First-principles data

Calculations on the band of the antisymmetric C-H stretch of CH3 bonded to Si (4 modes per cell) at the reacting site before the step O-H* + SiMe3(NMe2) → O-SiMe3* + HNMe2 on (101) surface of low cristobalite (SiO₂) carrying 2.4 Me3SiO and 2.4 OH groups per nm² (cell area 1.6 nm²) with DFT-PBEsol (remark: not checked against measurements; one of several forms of this termination; rough, from few k-points) yield an absolute IR intensity A per cell (E ∥ surface, both directions summed) of 15 km/mol. With DFT-PBEsol, we obtain for the band of the antisymmetric deformation of CH3 bonded to N (mixed with the antisymmetric deformation of CH3 bonded to C; 6 modes per cell) at the reacting site after the step N-H* + Hf(NEtMe)4 → N-Hf(NEtMe)3* + HNEtMe on fully passivated Si(100)-2×1 with one NH₂ on each dimer atom along one side of the row and one H on each along the other (cell area 1.2 nm²) (remark: not checked against measurements; the product may have lower forms) a per-cell infrared absorption intensity for light polarized normal to the surface of 5.1 km/mol.